First-principles data

| Crystal | Symmetry | Method | Result |
|---|---|---|---|
| Au2Ba2Pt | C2/m | DFT (r2SCAN) | Pt-site V_zz 23.0 ×10²¹ V/m²; η of the EFG at Pt 0.21 |
| AuBa6Rh2 | C2/m | DFT (r2SCAN) | Au-site V_zz -19.8 ×10²¹ V/m²; η of the EFG at Au 0.49; abs(C_Q) for Au 262 MHz; Au NQR frequency ν_NQR (highest line) 136 MHz |
| Ti4Pt2Zn5 | P2/m | DFT (r2SCAN) | Pt-site V_zz -9.07 ×10²¹ V/m²; η of the EFG at Pt 0.33 |
| IrRhSr6 | C2/m | r2SCAN+rVV10 | Ir-site V_zz 2.71 ×10²¹ V/m²; η of the EFG at Ir 0.45; abs(C_Q) for Ir 53.4 MHz; Ir NQR frequency ν_NQR (highest line) 27.6 MHz |
| Hg3GeTe2F6 | P-3m1 | r2SCAN+rVV10 | Hg-site V_zz -64.4 ×10²¹ V/m²; η of the EFG at Hg 0.23; abs(C_Q) for Hg 602 MHz; Hg NQR frequency ν_NQR (highest line) 304 MHz |
| Zr3Ir | Cmcm | DFT (r2SCAN) | Ir-site V_zz 35.9 ×10²¹ V/m²; η of the EFG at Ir 0.08; abs(C_Q) for Ir 708 MHz; Ir NQR frequency ν_NQR (highest line) 355 MHz |
| AgAuZn6 | P-6m2 | DFT (r2SCAN) | Au-site V_zz -3.36 ×10²¹ V/m²; η of the EFG at Au 0.00; abs(C_Q) for Au 44.5 MHz; Au NQR frequency ν_NQR (highest line) 22.2 MHz |
| Y3Pd2Au3 | P-62m | DFT (r2SCAN) | Au-site V_zz 30.2 ×10²¹ V/m²; η of the EFG at Au 0.19; abs(C_Q) for Au 400 MHz; Au NQR frequency ν_NQR (highest line) 201 MHz |
| GeIr2Na2S6 | C2/m | DFT (r2SCAN) | Ir-site V_zz 7.78 ×10²¹ V/m²; η of the EFG at Ir 0.29; abs(C_Q) for Ir 153 MHz; Ir NQR frequency ν_NQR (highest line) 77.8 MHz |
| AuBa3Zn3 | C2/m | DFT (r2SCAN) | Au-site V_zz 18.0 ×10²¹ V/m²; η of the EFG at Au 0.66; abs(C_Q) for Au 239 MHz; Au NQR frequency ν_NQR (highest line) 128 MHz |
| YIr3B2 | P6/mmm | DFT (r2SCAN) | Ir-site V_zz 16.6 ×10²¹ V/m²; η of the EFG at Ir 0.45; abs(C_Q) for Ir 327 MHz; Ir NQR frequency ν_NQR (highest line) 169 MHz |
| RbOsO3 | P63/mmc | DFT (r2SCAN) | Os-site V_zz -12.6 ×10²¹ V/m²; η of the EFG at Os 0.00 |
| Cr2IrN | R3m | DFT (r2SCAN) | Ir-site V_zz -6.18 ×10²¹ V/m²; η of the EFG at Ir 0.33; abs(C_Q) for Ir 122 MHz; Ir NQR frequency ν_NQR (highest line) 62.1 MHz |
| AuBaZn | C2/m | DFT (r2SCAN) | Au-site V_zz 18.7 ×10²¹ V/m²; η of the EFG at Au 0.30 |
| IrOY3 | Cmcm | DFT (r2SCAN) | Ir-site V_zz 18.6 ×10²¹ V/m²; η of the EFG at Ir 0.24; abs(C_Q) for Ir 368 MHz; Ir NQR frequency ν_NQR (highest line) 186 MHz |
| B3IrU | P63/mmc | DFT (r2SCAN) | Ir-site V_zz 4.28 ×10²¹ V/m²; η of the EFG at Ir 0.00; abs(C_Q) for Ir 84.4 MHz; Ir NQR frequency ν_NQR (highest line) 42.2 MHz; B-site V_zz -0.78 ×10²¹ V/m²; η of the EFG at B 0.85 |
| BaNa2O5Os | Immm | DFT (r2SCAN) | Os-site V_zz 4.73 ×10²¹ V/m²; η of the EFG at Os 0.06; abs(C_Q) for Os 98.4 MHz; Os NQR frequency ν_NQR (highest line) 49.2 MHz |
| CaIrCuSi2 | I-4m2 | DFT (r2SCAN) | Ir-site V_zz -13.4 ×10²¹ V/m²; η of the EFG at Ir 0.00 |
| Au2Ca3Ge4 | C2/m | DFT (r2SCAN) | Au-site V_zz 32.0 ×10²¹ V/m²; η of the EFG at Au 0.06; abs(C_Q) for Au 423 MHz; Au NQR frequency ν_NQR (highest line) 212 MHz |
| Au2In3PdSc3 | P-62m | DFT (r2SCAN) | Au-site V_zz 25.6 ×10²¹ V/m²; η of the EFG at Au 0.00; abs(C_Q) for Au 339 MHz; Au NQR frequency ν_NQR (highest line) 169 MHz |
| B2IrLa2N2Ru | P-4m2 | DFT (r2SCAN) | B-site V_zz -1.29 ×10²¹ V/m²; η of the EFG at B 0.15; abs(C_Q) for B 1.27 MHz; B NQR frequency ν_NQR (highest line) 0.637 MHz |
| In2Ir2NiZnZr3 | Amm2 | DFT (r2SCAN) | Ir-site V_zz 35.0 ×10²¹ V/m²; η of the EFG at Ir 0.22 |
| Ir2In3 | Immm | DFT (r2SCAN) | Ir-site V_zz -13.2 ×10²¹ V/m²; η of the EFG at Ir 0.09; abs(C_Q) for Ir 260 MHz; Ir NQR frequency ν_NQR (highest line) 130 MHz |
| Au2La3Pt7 | R-3m | DFT (r2SCAN) | Au-site V_zz -26.8 ×10²¹ V/m²; η of the EFG at Au 0.00; abs(C_Q) for Au 354 MHz; Au NQR frequency ν_NQR (highest line) 177 MHz |